Simulation summary

According to DFT (r2SCAN), an O atom (bonded to 1 In and 2 Ga; 3.12 Å from the defect) at interstitial H (charge -1; as a hydroxyl; nearest metals Ga at 2.5 Å, Ga at 2.5 Å, Ga at 2.7 Å, Ga at 3.0 Å and Ga at 3.1 Å) in amorphous indium-gallium oxide (1:5 In:Ga) (remark: not checked against measurements; a learned potential made the glass; metals trap two of the electrons, and in HSE06 such forms are almost never as stable as charge +1; includes a lasting rearrangement of the glass; without the cell's charged background, about 0.2 eV higher per unit of positive charge; with the core hole its sign may differ) has an initial-state O 1s binding-energy shift (relative to its element's mean in the defect-free film) of -0.19 eV and an initial-state O 1s binding-energy shift (relative to the same atom without the defect) of -0.28 eV. According to DFT (r2SCAN), an O atom (bonded to 1 Ga and 2 Zn; to 1 In, 1 Ga and 2 Zn without the defect; 2.65 Å from the defect) at interstitial H (charge -1; as a hydroxyl; nearest metals Zn at 2.4 Å, Zn at 2.4 Å, Zn at 2.6 Å, Zn at 2.7 Å and In at 2.7 Å) in amorphous In-Ga-Zn-O (In:Ga:Zn = 1:3:6) (remark: not checked against measurements; a learned potential made the glass; it may ionize in a larger cell; metals trap two of the electrons, and in HSE06 such forms are almost never as stable as charge +1; without the cell's charged background, about 0.2 eV higher per unit of positive charge; with the core hole its sign may differ) has an initial-state O 1s binding-energy shift (relative to its element's mean in the defect-free film) of -0.27 eV and an initial-state O 1s binding-energy shift (relative to the same atom without the defect) of -0.30 eV. At the DFT (r2SCAN) level, an O atom (neighbours In at 2.05 Å (which has 4 O), Zn at 2.10 Å (5 O), In at 2.24 Å (6 O), In at 2.29 Å (6 O)) in amorphous In-Ga-Zn-O (In:Ga:Zn = 2:1:1) (defect-free, quenched sample 3) (remark: not checked against measurements; a learned potential made the glass) shows an initial-state O 1s binding-energy shift (relative to its element's mean in the defect-free film) of -0.03 eV. At the DFT (r2SCAN) level, an O atom (neighbours In at 2.08 Å (which has 6 O), In at 2.15 Å (5 O), In at 2.16 Å (5 O), In at 2.26 Å (6 O)) in amorphous In<sub>2</sub>O<sub>3</sub> (a-In<sub>2</sub>O<sub>3</sub>) (defect-free, quenched sample 1) (remark: not checked against measurements; a learned potential made the glass) shows an initial-state O 1s binding-energy shift (relative to its element's mean in the defect-free film) of -0.15 eV. According to DFT (r2SCAN), an O atom (bonded to 2 In, 1 Ga and 1 Zn; to 1 In, 1 Ga and 1 Zn without the defect; 2.55 Å from the defect) at an O vacancy (charge +2; the missing O was bonded to 1 In, 1 Ga and 2 Zn; nearest metals Ga at 2.4 Å, In at 2.5 Å, Zn at 2.5 Å, Zn at 2.8 Å and Ga at 3.2 Å) in a-InGaZnO<sub>4</sub> (low density, 5.53 g/cc) (remark: not checked against measurements; a learned potential made the glass; without the cell's charged background, about 0.2 eV higher per unit of positive charge; with the core hole its sign may differ) has an initial-state O 1s binding-energy shift (relative to its element's mean in the defect-free film) of -0.11 eV and an initial-state O 1s binding-energy shift (relative to the same atom without the defect) of 0.55 eV. According to DFT (r2SCAN), an O atom (bonded to 2 In and 2 Zn; 2.51 Å from the defect) at an O vacancy holding one H (charge +1; as H on metal; the missing O was bonded to 3 In and 1 Zn; nearest metals Zn at 1.8 Å, In at 2.1 Å, In at 2.3 Å, In at 2.6 Å and In at 3.4 Å) in amorphous In-Zn oxide (In:Zn = 2:1) (remark: not checked against measurements; a learned potential made the glass; without the cell's charged background, about 0.2 eV higher per unit of positive charge; with the core hole its sign may differ) has an initial-state O 1s binding-energy shift (relative to its element's mean in the defect-free film) of 0.18 eV and an initial-state O 1s binding-energy shift (relative to the same atom without the defect) of 0.37 eV. According to DFT (r2SCAN), an O atom (bonded to 2 In and 1 Ga; 2.82 Å from the defect) at an O vacancy (charge +2; the missing O was bonded to 2 In and 2 Ga; nearest metals Ga at 2.2 Å, In at 2.6 Å, In at 2.7 Å, Ga at 2.7 Å and Ga at 3.4 Å) in amorphous indium-gallium oxide (2:1 In:Ga) (remark: not checked against measurements; a learned potential made the glass; without the cell's charged background, about 0.2 eV higher per unit of positive charge; with the core hole its sign may differ) has an initial-state O 1s binding-energy shift (relative to its element's mean in the defect-free film) of 0.20 eV and an initial-state O 1s binding-energy shift (relative to the same atom without the defect) of 0.34 eV. According to DFT (r2SCAN), an O atom (bonded to 2 In and 1 Ga; 2.77 Å from the defect) at interstitial H (charge -1; as H on metal; nearest metals Ga at 1.8 Å, In at 1.8 Å, Zn at 2.5 Å, In at 2.8 Å and Ga at 2.8 Å) in amorphous In-Ga-Zn-O (In:Ga:Zn = 4:2:3) (remark: not checked against measurements; a learned potential made the glass; usually not the lowest form at this charge; without the cell's charged background, about 0.2 eV higher per unit of positive charge; with the core hole its sign may differ) has an initial-state O 1s binding-energy shift (relative to its element's mean in the defect-free film) of 0.02 eV and an initial-state O 1s binding-energy shift (relative to the same atom without the defect) of 0.00 eV. At the DFT (r2SCAN) level, an O atom (bonded to 3 In and 1 Zn; 3.07 Å from the defect) at an O vacancy holding two H (charge +2; as one H on metal and a hydroxyl; the missing O was bonded to 2 In, 1 Ga and 1 Zn; nearest metals In at 2.0 Å, In at 2.2 Å, Ga at 2.2 Å, Zn at 2.9 Å and Ga at 3.4 Å) in amorphous In-Ga-Zn-O (In:Ga:Zn = 3:1:2) (remark: not checked against measurements; a learned potential made the glass; without the cell's charged background, about 0.2 eV higher per unit of positive charge; with the core hole its sign may differ) shows an initial-state O 1s binding-energy shift (relative to its element's mean in the defect-free film) of 0.12 eV and an initial-state O 1s binding-energy shift (relative to the same atom without the defect) of 0.24 eV. According to DFT (r2SCAN), an O atom (bonded to 4 In; 2.73 Å from the defect) at an O vacancy holding two H (charge 0; as two H on metals; the missing O was bonded to 1 In and 3 Zn; nearest metals Zn at 1.9 Å, Zn at 2.1 Å, In at 2.1 Å, Zn at 2.8 Å and Zn at 3.3 Å) in amorphous In-Ga-Zn-O (In:Ga:Zn = 3:1:1) (remark: not checked against measurements; a learned potential made the glass; with the core hole its sign may differ) has an initial-state O 1s binding-energy shift (relative to its element's mean in the defect-free film) of 0.22 eV and an initial-state O 1s binding-energy shift (relative to the same atom without the defect) of -0.14 eV. According to DFT (r2SCAN), an O atom (bonded to 1 In and 3 Zn; 3.41 Å from the defect) at interstitial H (charge -1; as H on metal; nearest metals In at 1.8 Å, Zn at 2.2 Å, Zn at 2.5 Å, Zn at 3.2 Å and In at 3.3 Å) in amorphous In-Ga-Zn-O (In:Ga:Zn = 5:1:6) (remark: not checked against measurements; a learned potential made the glass; usually not the lowest form at this charge; without the cell's charged background, about 0.2 eV higher per unit of positive charge; with the core hole its sign may differ) has an initial-state O 1s binding-energy shift (relative to its element's mean in the defect-free film) of 0.18 eV and an initial-state O 1s binding-energy shift (relative to the same atom without the defect) of -0.24 eV. According to DFT (r2SCAN), an O atom (neighbours Ga at 1.93 Å (which has 5 O), In at 2.12 Å (6 O), In at 2.27 Å (6 O), In at 2.58 Å (6 O); 2.44 Å from the defect) at interstitial H (charge -1; as H on metal; nearest metals In at 1.9 Å, In at 2.2 Å, In at 2.5 Å, In at 2.6 Å and Zn at 3.2 Å) in amorphous In-Ga-Zn-O (In:Ga:Zn = 4:1:1) (remark: not checked against measurements; a learned potential made the glass; usually not the lowest form at this charge; includes a lasting rearrangement of the glass; without the cell's charged background, about 0.2 eV higher per unit of positive charge; with the core hole its sign may differ) has an initial-state O 1s binding-energy shift (relative to its element's mean in the defect-free film) of -0.41 eV and an initial-state O 1s binding-energy shift (relative to the same atom without the defect) of -0.28 eV.